1. Ruddlesden-Popper-type Ba$_4$Ti$_3$O$_{10}$, (001)-oriented film under +2% biaxial strain, space group Fmm2 (No. 42), ideal RP cell setting with a ≤ b: DFT-PBEsol (remark: the same calculation in r2SCAN+rVV10 missed its lab check; the cell is polar, so this may be a frozen ferroelectric's response; r2SCAN+rVV10 missed a lab check of how strain shifts anatase's soft mode) soft-mode frequency ω$_s$ in the a direction 144 1/cm, soft-mode frequency along the b axis 144 1/cm, soft TO mode frequency for E ∥ c 170 1/cm, Δε$_{soft}$/ε$_{ion}$ along a 0.30, soft-mode share of the b-axis lattice permittivity 0.30, fraction of the c-axis ionic permittivity due to the soft mode 0.25
2. perovskite phase of BaTiO$_3$, fully strained (001)-oriented film on LaNiO$_3$, P4mm symmetry, pseudocubic axes a ≤ b: r²SCAN+rVV10 (remark: this method missed its lab check; the cell is polar, so this may be a frozen ferroelectric's response; r2SCAN+rVV10 missed a lab check of how strain shifts anatase's soft mode) soft-mode frequency ω$_s$ in the a direction 228 1/cm, soft-mode frequency along the b axis 228 1/cm, soft TO mode frequency for E ∥ c 167 1/cm, Δε$_{soft}$/ε$_{ion}$ along a 0.78, soft-mode share of the b-axis lattice permittivity 0.78, fraction of the c-axis ionic permittivity due to the soft mode 0.65
3. perovskite SrHfO$_3$ supercell of 8 formula units with 1 Sr replaced by Bi and another 1 by Na, most favorable arrangement found, cell and ions relaxed, space group P1, referred to pseudo-cubic axes a ≤ b ≤ c: DFT-PBEsol (remark: the same calculation in r2SCAN+rVV10 missed its lab check; functionals give different space groups; the cell is polar, so this may be a frozen ferroelectric's response) soft-mode frequency ω$_s$ in the a direction 27 1/cm, soft-mode frequency along the b axis 47 1/cm, soft TO mode frequency for E ∥ c 27 1/cm, Δε$_{soft}$/ε$_{ion}$ along a 0.34, soft-mode share of the b-axis lattice permittivity 0.21, fraction of the c-axis ionic permittivity due to the soft mode 0.63
4. SrHfO$_3$ (perovskite, 8 f.u. cell, 6 Sn in place of Hf), one quasi-random supercell, stress: none, space group: P$\bar{1}$, pseudocubic axes: a ≤ b ≤ c: DFT-PBEsol (remark: the same calculation in r2SCAN+rVV10 missed its lab check) soft-mode frequency ω$_s$ in the a direction 137 1/cm, soft-mode frequency along the b axis 145 1/cm, soft TO mode frequency for E ∥ c 150 1/cm, Δε$_{soft}$/ε$_{ion}$ along a 0.27, soft-mode share of the b-axis lattice permittivity 0.11, fraction of the c-axis ionic permittivity due to the soft mode 0.10
5. B1 CaO with 4 substitutional Be on the Ca sublattice per 16-formula-unit supercell, one SQS supercell relaxed to zero stress, P1 symmetry, pseudocubic a ≤ b ≤ c: r²SCAN+rVV10 (remark: this method missed its lab check) soft-mode frequency ω$_s$ in the a direction 366 1/cm, soft-mode frequency along the b axis 226 1/cm, soft TO mode frequency for E ∥ c 329 1/cm, Δε$_{soft}$/ε$_{ion}$ along a 0.08, soft-mode share of the b-axis lattice permittivity 0.07, fraction of the c-axis ionic permittivity due to the soft mode 0.14
6. perovskite CaTiO$_3$ supercell of 8 formula units with 1 Ti replaced by Sc and another 1 by Ta, most favorable arrangement found, cell and ions relaxed, space group P1, referred to pseudo-cubic axes a ≤ b ≤ c: DFT-PBEsol (remark: the same calculation in r2SCAN+rVV10 missed its lab check; functionals disagree on how polar it is; the cell is polar, so this may be a frozen ferroelectric's response) soft-mode frequency ω$_s$ in the a direction 81 1/cm, soft-mode frequency along the b axis 82 1/cm, soft TO mode frequency for E ∥ c 81 1/cm, Δε$_{soft}$/ε$_{ion}$ along a 0.21, soft-mode share of the b-axis lattice permittivity 0.11, fraction of the c-axis ionic permittivity due to the soft mode 0.26
7. perovskite phase of GdScO$_3$, (110) thin film at a biaxial misfit strain of +2%, Pnma symmetry, a ≤ b in pseudocubic notation: DFT-PBEsol (remark: the same calculation in r2SCAN+rVV10 missed its lab check; r2SCAN+rVV10 missed a lab check of how strain shifts anatase's soft mode) soft-mode frequency ω$_s$ in the a direction 171 1/cm, soft-mode frequency along the b axis 171 1/cm, soft TO mode frequency for E ∥ c 133 1/cm, Δε$_{soft}$/ε$_{ion}$ along a 0.26, soft-mode share of the b-axis lattice permittivity 0.26, fraction of the c-axis ionic permittivity due to the soft mode 0.55
8. anatase TiO$_2$ co-doped with 2 La and 1 W on Ti sites per 8 formula units, lowest in energy of the arrangements tried, cell shape and volume relaxed, space group P1, parent anatase cell axes with a ≤ b: r²SCAN+rVV10 (remark: this method missed its lab check; the anatase cell is probably only metastable; the anatase cell is partly reconstructed; another form of the cell is lower in this method) soft-mode frequency ω$_s$ in the a direction 498 1/cm, soft-mode frequency along the b axis 173 1/cm, soft TO mode frequency for E ∥ c 373 1/cm, Δε$_{soft}$/ε$_{ion}$ along a 0.13, fraction of the c-axis ionic permittivity due to the soft mode 0.08